DFT results

crystal  case  functional  remark  binding energy (positive if bound) relative to 2 separate atoms of interstitial F 4.2 Å into the amorphous SiO2 (Fermi level at the VBM of GaN) [eV]
an O vacancy with added 2 F near the interface of SiO2 on the polar faces of GaN  0.7 Å into the amorphous SiO2 from interface 1, the Ga face, (0001), of GaN against SiO2  r2SCAN meta-GGA  one site in one model; not checked against measurements  5.29